formula & space group & method & remark & highest optical phonon frequency at Γ [cm^-1] \\
\hline
Li$_{3}$Tl & Fm-3m, no. 225 & PET-OMAD-S (machine-learned potential) & without LO-TO splitting & 344 \\